DFT results

transition-state theory on rev-vdW-DF2//r2SCAN+rVV10 run on pristine Cu(111), (cyclopentadienyl)tris(dimethylamido)hafnium adsorbed on a full inhibitor layer of butyltrihydroxysilane (bound by Si(nBu)(OH)3 → SiC4H11O3* + ½ H2; 5.4 per nm²), less one molecule per cell,, cell footprint 1.48 nm², gas pressure set to 10 Pa (remark: not checked against measurements; the reference layer relaxed to a lower form; with estimated vibrations) finished: log10(equilibrium coverage) of the molecularly adsorbed species at 250 °C, as a fraction of sites and with reactions neglected = -11.3
transition-state theory on HSE06-D3(BJ)//r2SCAN+rVV10 run on a-HfO2 with an OH site density of 6.7 sites/nm², (cyclopentadienyl)trimethoxohafnium adsorbed on a full inhibitor layer of aniline (bound by aniline + OH* → C6H6N* + H2O; 4.2 per nm²), less one molecule per cell,, cell footprint 1.19 nm², gas pressure set to 10 Pa (remark: not checked against measurements; it binds more strongly between the inhibitors; one patch of a glass that a learned potential made; rates may be too high at low temperature; with estimated vibrations) finished: log10(equilibrium coverage) of the molecularly adsorbed species at 250 °C, as a fraction of sites and with reactions neglected = -5.0
transition-state theory on rev-vdW-DF2//r2SCAN+rVV10 run on bare TiN(100), dicarbonyl(cyclopentadienyl)(ethyl)ruthenium adsorbed, 1.16 nm² cell, gas at 10 Pa (remark: not checked against measurements) finished: log10(equilibrium coverage) of the molecularly adsorbed species at 250 °C, as a fraction of sites and with reactions neglected = -3.3
transition-state theory on HSE06-D3(BJ)//r2SCAN+rVV10 run on a-SiO2 with an OH site density of 4.1 sites/nm², (ethylcyclopentadienyl)(pyrrolyl)ruthenium adsorbed on a full inhibitor layer of (dimethylamino)trimethylsilane (bound by SiMe3(NMe2) + H* → SiC3H9* + C2H7N; 2.8 per nm²), less one molecule per cell,, cell footprint 1.45 nm², gas pressure set to 10 Pa (remark: not checked against measurements; one patch of a glass that a learned potential made; the slab has a lower form; with estimated vibrations) finished: log10(equilibrium coverage) of the molecularly adsorbed species at 250 °C, as a fraction of sites and with reactions neglected = -7.3
transition-state theory on optB88-vdW//r2SCAN+rVV10 run on bare W(110), MoCl5 adsorbed on a full inhibitor layer of butanethiol (bound by BuSH → C4H9S* + ½ H2; 6.1 per nm²), 1.48 nm² cell, gas at 10 Pa (remark: not checked against measurements; each molecule is taken to wait as the bound ion; the adsorbed precursor is ionized, so this holds only at about one per cell; with estimated vibrations) finished: log10(equilibrium coverage) of the molecularly adsorbed species at 400 °C, as a fraction of sites and with reactions neglected = -2.6
transition-state theory on r2SCAN+rVV10 run on pristine Ru(10-10), bis(ethylcyclopentadienyl)ruthenium adsorbed on a full inhibitor layer of (dimethylamino)trimethylsilane (bound by SiMe3(NMe2) → SiC5H14N* + ½ H2; 2.2 per nm²), cell footprint 0.92 nm², gas pressure set to 10 Pa (remark: not checked against measurements; its electronic state is in doubt; r2SCAN+rVV10's magnetism here may be an artefact; with estimated vibrations) finished: log10(equilibrium coverage) of the molecularly adsorbed species at 250 °C, as a fraction of sites and with reactions neglected = -4.6